When the indium vanadium fluoride InVF3 (C2/m, #12) is calculated with r2SCAN+U+rVV10, the 2p-projected electron count per F site in the occupied bands is 5.6 and the fluorine 2p band centre (filled states only, valence band top at zero) is -6.48 eV.
We ran r2SCAN on BaLa2PtO5 (P4/mbm) and found that its ⟨q_Bader⟩(Ba) is 1.56 e, its ⟨q_Bader⟩(La) is 2.08 e, its ⟨q_Bader⟩(Pt) is 0.70 e and its ⟨q_Bader⟩(O) is -1.28 e.